First-principles data

Q: What does GGA-PBEsol give for ordered Mg₀.₅Hg₀.₅S₀.₇₅Se₀.₂₅ (space group R3m, No. 160)?
A: The transverse wave speed cT in a polycrystalline solid is 1.758 km/s and the θD^el is 202.1 K.

Q: What does r²SCAN give for MnRhCoGe (space group F-43m, No. 216)?
A: The transverse wave speed cT in a polycrystalline solid is 2.930 km/s and the θD^el is 417.7 K.

Task: estimate the GGA-PBEsol result for RhCo₃Ni₂Al₆ (space group I4/mmm, No. 139).
Answer: transverse wave speed cT in a polycrystalline solid 3.425 km/s and θD^el 501.8 K

Q: What does r²SCAN give for C4H7I2NTe2 (space group Cc)?
A: The transverse wave speed cT in a polycrystalline solid is 1.107 km/s and the θD^el is 140.9 K.

Q: What does r²SCAN give for ThSeF₂ (space group Pmmn, No. 59) (on the lattice of ThSF2)?
A: The transverse wave speed cT in a polycrystalline solid is 2.540 km/s and the θD^el is 334.9 K.

Task: estimate the GGA-PBEsol result for CaO₆Br₂ (space group C2/c, No. 15).
Answer: transverse wave speed cT in a polycrystalline solid 2.024 km/s and θD^el 273.6 K

Task: estimate the GGA-PBEsol result for MnRu4Ge3 (space group I4/mmm).
Answer: transverse wave speed cT in a polycrystalline solid 2.995 km/s and θD^el 422.0 K

Task: estimate the PET-MAD-S 1.6 (machine-learned potential) result for Cd₃AlGa₂Bi₃Te₃ (space group Cc, No. 9).
Answer: transverse wave speed cT in a polycrystalline solid 1.745 km/s and θD^el 179.5 K

Q: What does r²SCAN give for rock-salt ZrN (space group Fm-3m, No. 225)?
A: The transverse wave speed cT in a polycrystalline solid is 4.659 km/s and the θD^el is 671.7 K.
Experiment gives ZrN (Fm-3m) a Debye temperature of 515 K (calorimetric).

Task: estimate the r²SCAN result for TlAuCdS₂ (space group P2/c, No. 13).
Answer: transverse wave speed cT in a polycrystalline solid 0.985 km/s and θD^el 111.7 K

Task: estimate the GFN1-xTB (tight binding) result for PbSi₄C₅ (space group Cm, No. 8).
Answer: transverse wave speed cT in a polycrystalline solid 4.758 km/s and θD^el 682.2 K

Task: estimate the r²SCAN result for CrRh₆Pt (space group P4/mmm, No. 123).
Answer: transverse wave speed cT in a polycrystalline solid 3.354 km/s and θD^el 462.1 K

Q: What does PET-OMat-S (machine-learned potential) give for Ag₃ZrSe₄ (space group Pc, No. 7)?
A: The transverse wave speed cT in a polycrystalline solid is 0.887 km/s and the θD^el is 98.37 K.

Q: What does EAM (force field) give for TaMoCo₅Pt (space group P1, No. 1)?
A: The transverse wave speed cT in a polycrystalline solid is 1.874 km/s and the θD^el is 270.1 K.

Task: estimate the SevenNet-0 (machine-learned potential) result for ScTiRu₆B (space group P4/nmm, No. 129).
Answer: transverse wave speed cT in a polycrystalline solid 1.389 km/s and θD^el 195.0 K

Q: What does GGA-PBEsol give for Pd₃Au (space group Cmmm, No. 65)?
A: The transverse wave speed cT in a polycrystalline solid is 1.857 km/s and the θD^el is 252.5 K.